HSE06 gives La<sub>2</sub>Al<sub>2</sub>Pb<sub>3</sub>Ge [P3m1] (uniaxial [11-20] strain of +1.6%) a calculated band gap of 0.00 eV.